At the RPBE on r2SCAN geometries level, a tin substitutional on platinum in platinum dialuminide (PtAl$_{2}$) [No. 225] (element-rich limits at μ$_{i}$ = μ$_{i}$(pure element) or where a vacancy formation energy reaches zero, other compounds neglected) (remark: not checked against measurements) shows a heat of solution of bulk tin at the Pt-rich limit of 2.76 eV and a heat of solution of bulk tin at the Al-rich limit of 0.13 eV. According to r2SCAN+rVV10//rev-vdW-DF2, the reaction RhCl(CO)$_{2}$* + Si* → Rh(CO)$_{2}$* + SiCl* on the Rh(100) surface (remark: this method puts whole depositions too far uphill) has a ΔE$_{rxn}$ (species adsorbed separately) of -0.21 eV. According to B2GP-PLYP-D3(BJ)//ωB97X-D3(BJ), the gas-phase dissociative ionization e⁻ + CoFCl(tmeda) → CoFCl⁺ + tmeda + 2 e⁻ (tmeda: tetramethylethylenediamine) (remark: not checked against measurements) has a thermochemical onset at 0 K of 13.29 eV. At the PBEsol ΔSCF on HSE06 geometries level, an O atom (bonded to 2 Si at 1.62 to 1.63 Å with an angle of 146°; 4.3 Å from the defect's centre; 3.6 Å into the amorphous SiO2 from the interface) at an O vacancy (charge +2; 6.2 Å into the amorphous SiO2 from the interface) in a stack of monoclinic HfO$_{2}$(001)/amorphous SiO$_{2}$ stack (remark: atoms' shifts narrowly missed their lab check; one small model of the interface; includes a wider rearrangement of the stack; atoms move off their sites) shows a final-state contribution to the O 1s core-level shift relative to the same atom without the defect of 0.18 eV. At the r2SCAN+rVV10//rev-vdW-DF2 level, the reaction AlH(CH3)2* → AlH(CH3)* + CH3* on Al-terminated γ-TiAl(110) precovered with 10.2 CH3 per nm² (in-plane cell area 1.37 nm²) (remark: the same calculation in rev-vdW-DF2 missed its lab check on clean surfaces' barriers; the layer has a lower arrangement that the search missed; the surface itself rearranges; the energy of spin polarization is rev-vdW-DF2's; the layer rearranges into a higher form than its reference, and a lower one may exist; may include a further rebuilding of the surface; the slab's lower magnetic state isn't used) shows an apparent activation barrier, referenced to the gas-phase reactant of 2.50 eV. At the optB88-vdW//rev-vdW-DF2 level, N$_{2}$O* on cod-precovered Ru(0001) (1.3 cod/nm²) (1.59 nm² cell, cod: 1,5-cyclooctadiene) (remark: the same calculation in rev-vdW-DF2 missed its lab check on clean surfaces) shows an energy of adsorption (negative = exothermic) of -1.43 eV. According to r2SCAN, Mn on Zr's site in PbZrO3 [Pbam] has an unpaired electron count at charge +3 of 2, an unpaired electron count at charge 0 of 3, an unpaired electron count at charge -1 of 4, an unpaired electron count at charge -2 of 5, a Mn site-projected magnetic moment inside the PAW augmentation sphere, defect charge +3 of 2.31 μB and a Mn site-projected magnetic moment inside the PAW augmentation sphere, defect charge 0 of 2.83 μB. At the r2SCAN+rVV10//rev-vdW-DF2 level, the elementary step TiCl$_{4}$* → TiCl$_{3}$* + Cl* on the Al termination of Al$_{3}$Ti(110) at 17.9 nm⁻² Ti precoverage (in-plane cell area 1.4 nm²) (remark: the same calculation in rev-vdW-DF2 missed its lab check on clean surfaces' barriers; the surface itself rearranges; the program warned about an electronic state; it may split as it lands) shows an activation energy (E$_{a}$) relative to the adsorbed reactant state of 0.05 eV. According to TASK on r2SCAN geometries, hexagonal InN (P63mc) with C substituting for 6.25% of the In atoms (2.0×10²¹ cm⁻³) (q = 0 dopants in a periodic supercell, undoped-host r2SCAN lattice parameters, site symmetry C$_{s}$, scalar-relativistic) (remark: the same calculation in HSE06 missed its lab check; the host is distorted throughout the cell; the mass is rough, as the band is strongly mixed) has an optical effective mass of electrons m*$_{opt}$ of 0.631 m₀ and an unscreened free-carrier plasma energy of 2.09 eV. According to r2SCAN+rVV10//rev-vdW-DF2, an adlayer of atomic C on Ir(100) (1.19 nm² cell) (remark: the surface itself rearranges; lies above a mixture of thinner and denser layers in rev-vdW-DF2) has a ΔE$_{f}$ per adsorbate at 8.4 nm^-2 vs. CH$_{4}$(g) and H$_{2}$(g), mean of 1.45 eV and a ΔE$_{f}$ per adsorbate at 11.8 nm^-2 vs. CH$_{4}$(g) and H$_{2}$(g), mean of 1.84 eV. At the rev-vdW-DF2//r2SCAN+rVV10 level, the etch step (*O)3SiF + HF(g) → (*O)2SiF2 + *OH (HF breaking the Si-O back bond, with a neighbouring group of the surface as the proton's relay) on amorphous SiO2 with 1.4 free OH per nm² (at the Si that starts bonded to F at 1.58, O at 1.63, O at 1.63 and O at 1.65 Å, whose 1.63 Å bond breaks, 1.45 nm² cell) (remark: r2SCAN+rVV10 missed its lab check on barriers; one patch of a glass that a learned potential made; one site of one small amorphous model; other bonds change too; the surface is metastable, as it has a lower form) shows a reaction barrier measured from the adsorbed initial state of 1.70 eV, a ΔE$_{TS}$ vs. isolated reactants of 1.12 eV and an activation energy of the reverse reaction of 2.23 eV. At the RPBE//rev-vdW-DF2 level, the dissociation of adsorbed MoOCl$_{3}$ into adsorbed MoOCl$_{2}$ and Cl on CH$_{3}$-precovered Mo(110) (7.1 CH$_{3}$ per nm²) (in-plane cell area 1.12 nm²) (remark: the barrier may be too high, as the path starts above the reactants' lowest state; the saddle has no imaginary mode on a rigid slab; the layer rearranges into a higher form than its reference, and a lower one may exist; an earlier saddle may be higher) shows an apparent activation barrier, referenced to the gas-phase reactant of 1.19 eV and a transition-state energy relative to that on the clean surface, both referenced to the gas phase of 4.20 eV. According to HISS, a carbon substitutional on aluminum in α-aluminum oxide (spin-polarized, total moment 0 μB at charge state +1 and 1 μB at charge state 0) (remark: such barriers missed their lab check, and real ones can be far lower) has a classical electron-capture energy barrier from the crossing of the configuration-coordinate curves, initial charge +1 of 1.28 eV, a Marcus barrier for electron capture in charge state +1 of 0.46 eV, a classical hole-capture energy barrier from the crossing of the configuration-coordinate curves, initial charge 0 of 1.33 eV and a Marcus activation energy for hole capture by the defect in charge state 0 of 1.22 eV. At the PBEsol on r2SCAN geometries level, a lithium substitutional on titanium in AlCTi$_{2}$ [No. 194] (remark: not checked against measurements; a structure wasn't relaxed in its final electronic state) shows a defect formation energy of dissolved Li, chemical potentials fixed by bulk Li and bulk Ti of 3.10 eV. At the HSE06 at r2SCAN's lattice level, a defect pair of a nitrogen substitutional on oxygen and an yttrium substitutional on hafnium in HZO (HfZrO$_{4}$) [No. 7] (polar o-phase, alternating Hf/Zr (001) layers, q = +2, 3-coordinate O site, defect point group C1) shows a mean N–O distance (defect N to 2 O neighbours) of 1.441 angstrom. At the r2SCAN on r2SCAN+rVV10 geometries level, a C atom (bonded to H and 2 C; one of 3 alike) of intact adsorbed MgCp2 on clean TiN(100) slab (at a coverage of 0.86/nm²) (remark: partly dissociated, with a bond stretched by over 18%) shows a Bader charge on C in the ground state of -0.04 e, a q$_{Bader}$(C) with the core hole (hole charge included) of -1.24 e, a Bader electrons gained by the adsorbate upon core-hole creation (overestimates the charge transfer) of 0.63 and a spread of the C 1s initial-state shifts across like atoms (highest minus lowest) of 0.23 eV. According to r2SCAN, rock-salt AlN co-doped with 8.33 at.% Ga and 8.33 at.% La (cation basis) (zero external stress, random alloy modelled by one Al$_{40}$Ga$_{4}$La$_{4}$N$_{48}$ SQS) (remark: the same calculation in r2SCAN+rVV10 missed its lab check) has a total energy difference with respect to the wurtzite phase of 544.8 meV per formula unit. According to r2SCAN+rVV10, a short-circuited Mo(110)/HfO$_{2}$(001)/Mo(110) capacitor with a polar Pca2_1 film (8 cation planes thick, bcc Mo strained to fit the film, abrupt single-domain model, polarization counted from cubic fluorite, with 1/2 O removed for each outermost cation at its top interface, polarized toward the top interface, at the interface that the polarization points away from) (remark: not checked against measurements) has a N$_{contacts}$/A for O(film)–Mo(electrode) of 19.1 per nm², a smallest interatomic separation between film-side O and electrode-side Mo of 2.07 angstrom, an average O(film)–Mo(electrode) bond length of 2.19 angstrom, a N$_{contacts}$/A for Hf(film)–Mo(electrode) of 28.0 per nm², a smallest interatomic separation between film-side Hf and electrode-side Mo of 2.92 angstrom and an average Hf(film)–Mo(electrode) bond length of 3.41 angstrom. At the r2SCAN level, an O atom (neighbours Ga at 1.84 Å (which has 5 O), Ga at 1.90 Å (3 O), Ga at 2.04 Å (5 O); 3.22 Å from the defect) at an O vacancy holding one H (charge 0; as H on metal; the missing O was bonded to 3 Ga; nearest metals Ga at 1.9 Å, Ga at 2.1 Å, Ga at 2.3 Å, Ga at 3.1 Å and Ga at 3.1 Å) in non-crystalline Ga$_{2}$O$_{3}$ (remark: a learned potential made the glass; this form is never the stable one in HSE06) shows a s-orbital spin population in the atom's PAW sphere of 0.015 electrons and a p contribution to the atom's net spin in its projector augmented-wave (PAW) sphere of 0.064 electrons. According to transition-state theory with Eckart tunneling on r2SCAN-D4//ωB97X-D3(BJ), the vapor-phase conversion of Pt(CH$_{2}$CHCH$_{2}$)$_{2}$ and BH$_{3}$ into PtH(CH$_{2}$CHCH$_{2}$) and BH$_{2}$CH$_{2}$CHCH$_{2}$ by exchange of ligands (remark: not checked against measurements) has a log₁₀ of the rate coefficient in cm³ molecule⁻¹ s⁻¹ at 100 °C in the high-pressure limit of -18.1, a log₁₀ of the rate coefficient in cm³ molecule⁻¹ s⁻¹ at 200 °C in the high-pressure limit of -15.6, a log₁₀ of the rate coefficient in cm³ molecule⁻¹ s⁻¹ at 300 °C in the high-pressure limit of -14.0 and a log₁₀ of the rate coefficient in cm³ molecule⁻¹ s⁻¹ at 400 °C in the high-pressure limit of -13.3. According to r2SCAN, an O atom (bonded to 3 In and 1 Zn; 2.55 Å from the defect) at an O vacancy with one H 2.8 Å away (charge -1; as H on metal; the missing O was bonded to 4 In; the metals nearest to the vacant site are In at 1.7 Å, In at 2.0 Å, In at 2.2 Å, In at 2.4 Å and Ga at 3.4 Å) in amorphous mixed oxide of indium, gallium and zinc in the atomic proportions 3:2:1 (remark: not checked against measurements; a learned potential made the glass; it may ionize in a larger cell; metals trap two of the electrons, and in HSE06 such forms are almost never as stable as charge +1; without the cell's charged background, about 0.2 eV higher per unit of positive charge; with the core hole its sign may differ) has an O 1s BE shift (initial state only) vs. mean O BE of the defect-free film of -0.21 eV and a defect-induced initial-state shift in the O 1s binding energy of the same atom of -0.01 eV. At the transition-state theory with Eckart tunneling on ωB97M-V//ωB97X-D3(BJ) level, the homogeneous gas reaction AlH(CH$_{3}$)$_{2}$ + CF$_{3}$ → Al(CH$_{3}$)$_{2}$ + CHF$_{3}$ (abstraction route) shows a decadic logarithm of the fraction of reactive collisions in the infinite-pressure limit at 100 °C of -5.5, a decadic logarithm of the fraction of reactive collisions in the infinite-pressure limit at 200 °C of -5.4, a decadic logarithm of the fraction of reactive collisions in the infinite-pressure limit at 300 °C of -5.3 and a decadic logarithm of the fraction of reactive collisions in the infinite-pressure limit at 400 °C of -5.2. At the optB88-vdW//rev-vdW-DF2 level, AlHF/D0_23-ZrAl$_{3}$(110) (Al-terminated) (remark: the same calculation in rev-vdW-DF2 missed its lab check) shows a formation energy using bulk aluminum and the gas-phase HF molecule as references of -2.25 eV. At the PBE0-D3(BJ)//ωB97X-D3(BJ) level, the gas-phase dissociative electron attachment e⁻ + GaCl2(hfac) → GaCl2⁻ + hfac (hfac: hexafluoroacetylacetonato) (remark: not checked against measurements) shows a thermochemical onset at 0 K of 1.32 eV.